Simulation summary

| Formula | Space group | Theory | Average volume per atom [Å³/atom] |
|---|---|---|---|
| SrSnS3 | Pnma | HSE06+D3 | 21.6 |